DFT results

formula & space group & case & theory & remark & result \\
\hline
KAuC & Cmcm & - & r2SCAN & - & magnetic moment per atom 0.00 μB per atom \\
Cs$_2$K$_4$SeS$_2$ (0001) & P-3m1 & - & HSE06, as a correction to r2SCAN & - & HSE06 ionization potential of the most stable surface 2.95 eV; EA (HSE06) -0.04 eV \\
Nb2VO3 & P4/mmm & - & PBEsol & - & crystal density 6.85 g/cm3; energy above the convex hull of competing phases 38 meV/atom; density of states at the Fermi energy 0.50 per eV per atom \\
ScIr$_3$Ga$_2$ (131) & Cmmm & - & r2SCAN & - & electron work function 4.74 eV \\
SrSn$_2$Bi & R-3m & neutral Bi vacancy, μ_Bi at the Bi-rich limit & r2SCAN & - & E$_{form}$ 0.32 eV \\
K$_2$HfGeO$_5$ & Cmcm & - & r2SCAN+rVV10 & - & energy above the convex hull of competing phases -38 meV/atom \\
CsIr$_4$Al$_3$Sn (001) & P4/nmm & - & r2SCAN+rVV10 & - & specific surface energy 0.12 J m⁻² \\
Cu7Sn6Bi2 & P-3m1 & - & r2SCAN & with spin-orbit coupling & energy above the convex hull of competing phases 51 meV/atom \\
HfMo$_2$O$_8$ & P-3m1 & - & DD-r2SCANH with spin-orbit coupling & - & theoretical band gap 5.94 eV \\
ordered Sn$_{0.25}$Ge$_{0.25}$Si$_{0.5}$As & C2/m & - & r2SCAN+rVV10 & - & bulk elastic modulus 35 GPa \\
Mo$_2$PdB$_2$ (001) & Pmmn & - & r2SCAN & - & specific surface energy 1.93 J m⁻² \\
Li3Ca3RhPd2 & P-62m & - & BEEF-vdW & - & ΔH$_f$ -0.44 eV per atom \\
RhPtGe4 & P4/mmm & (101) surface & r2SCAN & - & specific surface energy 0.72 J m⁻² \\
V2TcFe & Fm-3m & (331) surface & r2SCAN & - & specific surface energy 2.87 J m⁻² \\
LiMgRhSn & F-43m & - & r2SCAN+rVV10 & - & atomic volume 16.0 Å³/atom \\
Ni$_2$SiP (010) & Pbca & - & the study of adsorption in HSE06+D4 (starting from r2SCAN's structures) & - & adsorption energy ΔE_Cl calculated with HSE06+D4 -0.77 eV; ΔE$_{ads}$(OH) at the HSE06-D4 level -0.67 eV; E$_{ads}$(Cl) − E$_{ads}$(OH) (HSE06+D4) -0.10 eV \\
CaLuCuS3 & Pnma & (201) surface & r2SCAN & - & specific surface energy 0.75 J m⁻² \\
CaAlGeN3 & Cc & (010) surface & G0W0 from r2SCAN, with the vacuum from r2SCAN & - & E$_{vac}$ − E$_{VBM}$ (G0W0, lowest-energy surface) 6.31 eV; electron affinity χ of the lowest-energy surface from G_0W_0 1.27 eV \\
TlRhS$_2$ (0001) & R-3m & - & r2SCAN+rVV10 & - & specific surface energy 0.38 J m⁻² \\
ordered BeSiAs$_{1.5}$P$_{0.5}$ & C2 & - & derived from a search for surface states (r2SCAN) & may differ on a face or cut of like energy & surface-to-bulk band gap ratio (semilocal DFT) 47 % \\
BiCo2SbS2 & P21 & - & HSE06 & - & theoretical band gap 1.12 eV \\
LaPtCd$_2$ (130) & Cmcm & - & r2SCAN+rVV10 & - & specific surface energy 1.22 J m⁻² \\
Zr2Te & P4/nmm & - & PBEsol & - & magnetic moment per atom 0.00 μB per atom \\
Ga$_3$CrO$_6$ & P2$_1$/m & - & r2SCAN+U & - & bulk elastic modulus 184 GPa \\